1. monoclinic Rh<sub>2</sub>Cu<sub>5</sub>(001) surface (C2/c), 10.0-Å-thick slab: PET-OMat-S (machine-learned potential) surface energy per unit area 1.98 J/m2
2. tetragonal FeCoPd<sub>2</sub>(100) surface (I4/mmm), 7.5-Å-thick slab: HSE06 (remark: doubtful: it includes the strain energy of another functional's geometry) surface energy per unit area 1.73 J/m2
3. hexagonal Mo<sub>2</sub>CSi(11-20) surface (P-6m2), 4.4-Å-thick slab: HSE06 (remark: doubtful: it includes the strain energy of another functional's geometry) surface energy per unit area 2.65 J/m2
4. SrMg2InSn (I4mm), (100) surface, 9.3 Å film: HSE06 (remark: doubtful: it includes the strain energy of another functional's geometry) surface energy per unit area 0.80 J/m2